DFT results

According to GGA-PBEsol, wurtzite AlP (space group #186) has a density ρ of 2.351 g/cm3, an average nearest-neighbor distance of 2.367 Å, an a-axis lattice constant of 3.862 Å, a lattice constant c of 6.340 Å and an average nearest-neighbor distance at the 4-coordinate Al site of 2.369 Å. Measurements on AlP (zincblende, F-43m) find a density of 2.42 g/cm³ (298 K). At the PBE+D3(BJ) level, hexagonal AlPNAs (space group #187) shows a computed band gap of 0.00 eV. According to GGA-PBE, Ag2PbSnSe4 (space group I-4) (+3.38% shear strain between [110] and [001]) has a strain energy E_s of 0.049 meV atom⁻¹ and a shearing stress (τ) of 0.021 GPa. At the r²SCAN level, tetragonal GeSi4C5 (space group #119) shows a ΔH_f of -0.22 eV/atom. According to PET-OMat-S (machine-learned potential), orthorhombic In2GaSbAs2 (space group #44) has a G_Hill of 26.05 GPa, a VRH-averaged elastic modulus E of 65.98 GPa, a VRH Poisson's ratio of 0.266, an empirical-model Hv of 3.934 GPa, a polycrystalline P-wave velocity of 3.920 km s⁻¹ and a polycrystalline transverse sound velocity of 2.212 km s⁻¹. At the PET-OMAD-S (machine-learned potential) level, trigonal TaZr2CGe2 (space group #156) (remark: without LO-TO splitting) shows a highest phonon wavenumber at q = 0 (without LO–TO splitting) of 710 1/cm. According to MACE-MPA-0 (machine-learned potential), tetragonal Ca2AlTaO6 (calcium aluminum tantalum oxide) (space group #87) (under 12 GPa pressure) has a V/N of 10.8 Å³ per atom. At the GGA-PBE level, orthorhombic Na6Cl5Br (space group #65) (under biaxial strain of -1.5% in the (010) plane) shows a lowest q = 0 optical phonon frequency ν_opt (minus sign if imaginary) of 60.54 1/cm, a one-third of the trace of the high-frequency dielectric tensor of 2.561 and a directionally averaged long-wavelength refractive index of 1.600.